Calculated properties

Formula	Space group	System	Functional	Remark	Result
Al3Ir	P6_3/mmc	freestanding 0.64-nm-thick (11-20)-oriented thin film, 3 atomic layers, 300 K, current along [1-100]	PBEsol + non-self-consistent spin-orbit coupling on rescaled r²SCAN geometries	not checked against measurements	ballistic conductance per unit width at E − EF = -0.2 eV 3.20 G₀/nm; ballistic conductance per unit width at E − EF = -0.1 eV 3.77 G₀/nm; ballistic conductance per unit width at E − EF = +0.1 eV 3.76 G₀/nm; ballistic conductance per unit width at E − EF = +0.2 eV 3.41 G₀/nm
CuAl2	I4/mcm	free-standing 1.1 nm thick (100) film, 11 atomic layers, both faces Al-terminated and cut 1.09 Å above the next Al layer, with 3.5 Cl atoms/nm² adsorbed in an ordered layer on the top face, 300 K, current along [001]	RPBE on rescaled r²SCAN geometries	not checked against measurements; partly reconstructed from the ideal cut	ballistic conductance per unit width at E − EF = -0.2 eV 12.5 G₀/nm; ballistic conductance per unit width at E − EF = -0.1 eV 12.8 G₀/nm; ballistic conductance per unit width at E − EF = +0.1 eV 11.3 G₀/nm; ballistic conductance per unit width at E − EF = +0.2 eV 10.7 G₀/nm
OsSi	Pm-3m	freestanding 0.73-nm-thick (100)-oriented thin film, 5 atomic layers, both faces Si-terminated, 300 K, current along [010]	RPBE on rescaled r²SCAN geometries	not checked against measurements; a lower magnetic state may have been missed; functionals differ widely on its moments	ballistic conductance per unit width at E − EF = -0.2 eV 9.67 G₀/nm; ballistic conductance per unit width at E − EF = -0.1 eV 9.60 G₀/nm; ballistic conductance per unit width at E − EF = +0.1 eV 7.22 G₀/nm; ballistic conductance per unit width at E − EF = +0.2 eV 7.34 G₀/nm
TaSi2	P6_222	freestanding 0.78-nm-thick (10-11)-oriented thin film, 20 atomic layers, both faces Si-terminated and cut 0.67 Å above the next Si layer, 300 K, current along [11-2-3]	RPBE on rescaled r²SCAN geometries	not checked against measurements	ballistic conductance per unit width G/W 1.93 G₀/nm; conductance per unit cross-section in the ballistic limit 0.190 ×10¹⁵ S/m²; ballistic G/A as a fraction of the bulk value 0.512; bulk-normalized conductivity (CRTA, same τ as bulk) 0.168
AuAl2	Fm-3m	freestanding 0.35-nm-thick (111)-oriented thin film, 3 atomic layers, both faces Al-terminated and cut 0.87 Å above the next Au layer, 300 K, current along [10-1]	r2SCAN meta-GGA	not checked against measurements	ballistic conductance per unit width at E − EF = -0.2 eV 4.63 G₀/nm; ballistic conductance per unit width at E − EF = -0.1 eV 4.62 G₀/nm; ballistic conductance per unit width at E − EF = +0.1 eV 4.53 G₀/nm; ballistic conductance per unit width at E − EF = +0.2 eV 4.05 G₀/nm
TaC	Fm-3m	freestanding 1.74-nm-thick (110)-oriented thin film, 11 atomic layers, 300 K, current along [001]	RPBE on rescaled r²SCAN geometries	not checked against measurements	ballistic conductance per unit width at E − EF = -0.2 eV 17.0 G₀/nm; ballistic conductance per unit width at E − EF = -0.1 eV 17.7 G₀/nm; ballistic conductance per unit width at E − EF = +0.1 eV 18.0 G₀/nm; ballistic conductance per unit width at E − EF = +0.2 eV 19.2 G₀/nm
NbP	I41md	free-standing 1.09 nm thick (112) film, 10 atomic layers, unlike faces with the top one Nb-terminated, with 3.4 F atoms/nm² adsorbed in an ordered layer on the top face, 300 K, current along [11-1]	RPBE on rescaled r²SCAN geometries	not checked against measurements; functionals differ widely on its moments	ballistic conductance per unit width G/W 2.41 G₀/nm; conductance per unit cross-section in the ballistic limit 0.169 ×10¹⁵ S/m²; ballistic G/A as a fraction of the bulk value 4.60; bulk-normalized conductivity (CRTA, same τ as bulk) 2.55; G↑/(G↑ + G↓) in the ballistic limit (↑ = majority spin) 55 %; ballistic conductance normalized to the clean-film value in the same crystallographic direction 1.05
Ag	Fm-3m	freestanding 0.71-nm-thick (111)-oriented thin film, 3 atomic layers, with 6.9 Cl atoms/nm² adsorbed in an ordered layer on the top face, 300 K, current along [10-1]	RPBE on rescaled r²SCAN geometries	not checked against measurements; the adsorbed atoms are so close that they probably repel and overlap	ballistic conductance per unit width at E − EF = -0.2 eV 6.01 G₀/nm; ballistic conductance per unit width at E − EF = -0.1 eV 5.80 G₀/nm; ballistic conductance per unit width at E − EF = +0.1 eV 5.36 G₀/nm; ballistic conductance per unit width at E − EF = +0.2 eV 5.42 G₀/nm
Ni	Fm-3m	free-standing 0.2 nm thick (111) film, 1 atomic layer, 300 K, current along [1-21]	RPBE on rescaled PBEsol geometries	not checked against measurements	ballistic conductance per unit width at E − EF = -0.2 eV 6.43 G₀/nm; ballistic conductance per unit width at E − EF = -0.1 eV 6.63 G₀/nm; ballistic conductance per unit width at E − EF = +0.1 eV 6.57 G₀/nm; ballistic conductance per unit width at E − EF = +0.2 eV 5.78 G₀/nm
Ni2Si	Pnma	freestanding 0.37-nm-thick (010)-oriented thin film, 2 atomic layers, 300 K, current along [100]	RPBE on rescaled r²SCAN geometries	not checked against measurements	ballistic conductance per unit width at E − EF = -0.2 eV 5.52 G₀/nm; ballistic conductance per unit width at E − EF = -0.1 eV 6.25 G₀/nm; ballistic conductance per unit width at E − EF = +0.1 eV 6.84 G₀/nm; ballistic conductance per unit width at E − EF = +0.2 eV 5.55 G₀/nm
CoSi	P2_13	freestanding 0.62-nm-thick (110)-oriented thin film, 12 atomic layers, both faces Si-terminated and cut 0.58 Å above the next Co/Si layer, with 3.7 N atoms/nm² adsorbed in an ordered layer on the top face, 300 K, current along [001]	RPBE on rescaled r²SCAN geometries	not checked against measurements; functionals differ widely on its moments	ballistic conductance per unit width G/W 1.88 G₀/nm; conductance per unit cross-section in the ballistic limit 0.231 ×10¹⁵ S/m²; ballistic G/A as a fraction of the bulk value 3.06; bulk-normalized conductivity (CRTA, same τ as bulk) 2.69; G↑/(G↑ + G↓) in the ballistic limit (↑ = majority spin) 49 %; ballistic conductance normalized to the clean-film value in the same crystallographic direction 0.647
NbSi2	P6_222	freestanding 2.2-nm-thick (0001)-oriented thin film, 10 atomic layers, 300 K, current along [10-10]	PBEsol + non-self-consistent spin-orbit coupling on rescaled r²SCAN geometries	not checked against measurements	ballistic conductance per unit width G/W 9.74 G₀/nm; conductance per unit cross-section in the ballistic limit 0.345 ×10¹⁵ S/m²; ballistic G/A as a fraction of the bulk value 0.988; bulk-normalized conductivity (CRTA, same τ as bulk) 0.681